Simulation summary

1. ScHf4N4 [No. 87]: r2SCAN meta-GGA shear modulus G 139 GPa, Young's modulus 345 GPa